[rev-vdW-DF2] RbKNaRhH₆ (P3m1): energy of mixing from K2NaRhH6 and Rb2NaRhH6 in the P-3m1 structure = 1.056 meV/atom